First-principles data

Calculations on As2 In6 N1 P1 Sb2 (space group Cm) with HSE06 (remark: doubtful: it includes the strain energy of another functional's geometry) yield a mixing energy relative to In₆NP₃As₂ and In₆NSb₃As₂ in the Cm structure of 9.830 meV/atom.